DFT results

- K2CoPd2O6 (space group C2/m): r2SCAN+U effective mass of electrons 2.10 mₑ
- ordered Ba0.25Sr0.75Mg (space group P4/mmm): DFT (r2SCAN) ε″ (interband, 3 eV) 5.4, ε″ (interband, 5 eV) 1.6
- LiIn2CrF6 (space group Fm-3m): r2SCAN+U nearest-neighbour Cr–F distance 1.93 Å, nearest-neighbour Li–F distance 2.16 Å, nearest-neighbour In–F distance 2.90 Å
- Zn2MnSbO6 (space group P2_1/m): r2SCAN+U formation energy relative to the convex hull 85 meV atom⁻¹, volumetric mass density 6.41 g/cc, formation energy with SOC -1.712 eV per atom
- NbCoRhZn (space group F-43m): DFT (r2SCAN) number of electrons in occupied 3d states per Zn atom 9.9, band center ε_3d − EF of occupied Zn states -7.25 eV
- BaSiP2 (space group C2/c): r2SCAN+rVV10 mean atomic volume 24.5 Å^3/atom
- K3Er2YS6 (space group C2/m): hybrid DFT (HSE06) (remark: 4f levels left out) computed smallest valence-to-conduction band separation at the same k-point 3.71 eV
- CaIrPdGe2 (space group I-4m2): DFT (r2SCAN) hyperbolic bandwidth 0.00 eV, ⟨ε2^inter⟩ (800–2500 nm) 32
- Ti5Nb5As6 (space group Amm2): DFT (r2SCAN) CIE 1976 lightness 80, a* 0.00, b* 4, C* value in CIELAB color space 4
- CrMnIrGe (space group F-43m): DFT (r2SCAN) ε″ (interband, 3 eV) 17, ε″ (interband, 5 eV) 13
- TmCo2B2C (space group I4/mmm): DFT (r2SCAN) CIE 1976 lightness 81, a* -2, b* 5, C* value in CIELAB color space 5
- FeZn3 (space group P4/mmm): r2SCAN with spin–orbit coupling spin magnetization 0.58 T